Computed values

Q: What does DFT (PBEsol) give for BaAlGa (P-6m2, no. 187)?
A: The elastic stiffness coefficient c13 is 17.43 GPa, the elastic stiffness coefficient c33 is 64.12 GPa, the elastic stiffness coefficient c44 is 25.01 GPa, the Drude ħω_p (rms average over x, y and z) is 2.656 eV, the in-plane Drude plasma frequency is 2.995 eV and the c-axis Drude plasma frequency is 1.792 eV.

Q: What does DFT (PBEsol) give for RhCuAl2 (P4/mmm, no. 123)?
A: The elastic stiffness coefficient c13 is 143.3 GPa, the elastic stiffness coefficient c33 is 205.1 GPa, the elastic stiffness coefficient c44 is 111.1 GPa, the Drude ħω_p (rms average over x, y and z) is 6.063 eV, the in-plane Drude plasma frequency is 5.491 eV and the c-axis Drude plasma frequency is 7.069 eV.

Q: What does DFT (PBEsol) give for Zn2STe (P-4m2) (+1.2% biaxial strain in the (001) plane)?
A: The elastic stiffness coefficient c13 is 48.17 GPa, the elastic stiffness coefficient c33 is 78.10 GPa, the elastic stiffness coefficient c44 is 36.35 GPa, the total energy per atom referenced to zero strain is 1.297 meV/atom, the mean in-plane stress σ_∥ (positive = tensile) is 0.918 GPa and the Voigt-Reuss-Hill Poisson ratio ν_VRH is 0.299.

Task: estimate the DFT (PBEsol) result for wurtzite BAs (P63mc).
Answer: elastic stiffness coefficient c13 28.55 GPa, elastic stiffness coefficient c33 375.2 GPa, elastic stiffness coefficient c44 107.0 GPa, Voigt-Reuss-Hill Poisson ratio ν_VRH 0.149, Vickers hardness (empirical model) 19.58 GPa and v_L (polycrystal) 7.759 km s⁻¹
In the lab, BAs (cubic, F-43m) shows a Poisson's ratio of 0.22. In the lab, BAs (sphalerite, F-43m) shows a microindentation hardness of 19 GPa (approximate value).